At the r²SCAN with HSE06 band edges level, largely disordered BeHf/a-ZrO2, interfacial oxygen 4.5 nm⁻² (remark: a learned potential made the glass; doubtful) shows a p-type SBH of 4.329 eV.
At the r²SCAN with hybrid band edges level, a-ScTaO4 on gallium nitride (remark: a learned potential made the glass) shows a valence band offset Ev(GaN) − Ev(ScTaO4) of 1.013 eV.
According to r²SCAN with HSE06 band edges, largely disordered AlIr/a-ZrO2, interfacial oxygen 2 nm⁻² (remark: a learned potential made the glass; doubtful) has a p-type SBH of 3.677 eV.
At the r²SCAN with HSE06 band edges level, crystalline Zr3WC4/a-HfO2, interfacial oxygen 4.5 nm⁻² (remark: a learned potential made the glass; doubtful) shows a p-type SBH of 4.277 eV.